Simulation summary

[r²SCAN] Zn₂Ca₂Sr [Cmmm]: shear modulus = 14 GPa, Young's modulus = 35 GPa
[Boltzmann equation in r2SCAN] Zn₂MoO₇S [P2₁] (remark: relaxed again to a c axis 7% shorter than its try's): mean width of the phonons, as a share of their frequency, in r2SCAN at 300 K = 9.7 %
[r²SCAN] orthorhombic Ni₂SrP₂(001), no spin: work function = 1.57 eV
[r2SCAN+rVV10] GaSc₂S(010) [Cmcm]: surface energy = 0.92 J/m²
[r²SCAN] Ag₂RuSc₈ [C2/m]: shear modulus = 24 GPa, Young's modulus = 66 GPa
[r2SCANh] YGG garnet: static dielectric constant = 12.1 [expt.: static permittivity 12.6 (garnet)]
[r²SCAN] ZnAu₂Na₆ [C2/m]: volume = 26.8 Å³ per atom
[r²SCAN] CuIrLa(013) [Imma]: work function = 2.86 eV
[Boltzmann equation in r2SCAN+U] ferric antimonate [Cmmm], temperature: 300 (remark: without scattering by spins): mean lattice thermal conductivity in r2SCAN+U at 300 K = 29.44 W/(m K), lattice thermal conductivity in its worst direction at 300 K by the Boltzmann equation in r2SCAN+U = 18.61 W/(m K), ratio of the best direction's lattice thermal conductivity to the worst's at 300 K by the Boltzmann equation in r2SCAN+U = 2.27
[r²SCAN] Zr₇Hf [P-6m2]: calculated band gap = 0.00 eV
[r2SCAN+DMFT at 600 K with a fixed double counting] MnPt7 [Fm-3m] (remark: with mostly assumed scattering): paramagnet's electronic thermal conductivity at 600 K by DMFT = 99.9 W/(m K)
[r²SCAN] Cd₂BaO₃(001) [Immm]: surface energy = 0.82 J/m²
[Boltzmann equation in r2SCAN] LuSnSbO6 [P312]: share of the lattice thermal conductivity that is tunnelling between modes at 300 K by the Boltzmann equation in r2SCAN = 1.00 %, ratio of the best direction's lattice thermal conductivity to the worst's at 300 K by the Boltzmann equation in r2SCAN = 1.19, lattice thermal conductivity in r2SCAN at 300 K in the worst direction = 12.85 W/(m K), mean width of the phonons, as a share of their frequency, at 300 K by the Boltzmann equation in r2SCAN = 0.80 %, mean lattice thermal conductivity at 300 K by the Boltzmann equation in r2SCAN = 14.51 W/(m K)
[r²SCAN] Mg₂Si₂As₃P(30-1) [C2]: ionization potential = 5.40 eV
[AMSET (on r2SCAN's bands)] Zn₂Na₂Si₂O₇ [Ama2]: mobility of electrons in the photodiode = 30.5 cm²/(V s), mobility of holes in the photodiode = 1.0 cm²/(V s)
[r²SCAN] ZnNdCsTe₃ [Cmcm]: density = 5.20 g/cm³ [expt.: density 5.45 g/cm³ (orthorhombic, 153 K, calculated from X-ray cell)]
[r²SCAN] magnesium hafnate [R-3], temperature: 600: lattice thermal conductivity in its best direction at 600 K by the Boltzmann equation in r2SCAN = 4.37 W/(m K), mean lattice thermal conductivity with one isotope of each element at 600 K by the Boltzmann equation in r2SCAN = 4.38 W/(m K), share of the heat-carrying phonons' scattering that is by four-phonon collisions at 600 K by the Boltzmann equation in r2SCAN = 9.0 %, free path beyond which half of the heat is carried at 600 K by the Boltzmann equation in r2SCAN = 33.2 nm, lattice thermal conductivity along a at 600 K by the Boltzmann equation in r2SCAN = 4.37 W/(m K), lattice thermal conductivity along b at 600 K by the Boltzmann equation in r2SCAN = 4.37 W/(m K)
[HSE06] CuLu₃GeSe₇ [P6₃]: calculated band gap = 1.91 eV
[r²SCAN] CuNi₄Li₃(010) [Pmna]: surface energy = 1.31 J/m²
[r²SCAN] Sc3SiN2 [P63/mmc], (21-30) surface: surface energy = 1.72 J/m²
[Boltzmann equation in r2SCAN] Sc₂SiSe [I4₁/amd], temperature: 600 (remark: without scattering by electrons; metallic, and in good metals electrons carry most of the heat; the lattice part leaves out scattering by electrons, so may be too high): mean lattice thermal conductivity at 600 K by the Boltzmann equation in r2SCAN = 9.87 W/(m K), lattice thermal conductivity in its worst direction at 600 K by the Boltzmann equation in r2SCAN = 7.64 W/(m K), ratio of the best direction's lattice thermal conductivity to the worst's at 600 K by the Boltzmann equation in r2SCAN = 1.44
[r²SCAN] Zn₃Rh₄As [P4/mmm]: shear modulus = 76 GPa, Young's modulus = 203 GPa
[r²SCAN] ScZn₂SbO₆ [R3]: strongest Raman line above 50 cm⁻¹ = 720 cm⁻¹, scattering efficiency of the strongest Raman line above 50 cm⁻¹ = 133.0 10⁻⁹ per cm and steradian, scattering efficiency of all the Raman lines above 50 cm⁻¹, longitudinal ones aside = 346.2 10⁻⁹ per cm and steradian, share of the strongest Raman line in the spectrum's area = 38 %, highest vibration at Γ, without the longitudinal shift = 720 cm⁻¹
[r²SCAN] Os₄ThB₄ [P4₂/n] (remark: without scattering by electrons; metallic, and in good metals electrons carry most of the heat; the lattice part leaves out scattering by electrons, so may be too high): lattice thermal conductivity along a at 300 K by the Boltzmann equation in r2SCAN = 10.73 W/(m K), lattice thermal conductivity along b at 300 K by the Boltzmann equation in r2SCAN = 10.73 W/(m K), lattice thermal conductivity along c at 300 K by the Boltzmann equation in r2SCAN = 20.77 W/(m K), mean lattice thermal conductivity with one isotope of each element at 300 K by the Boltzmann equation in r2SCAN = 14.38 W/(m K), lattice thermal conductivity in its best direction at 300 K by the Boltzmann equation in r2SCAN = 20.77 W/(m K)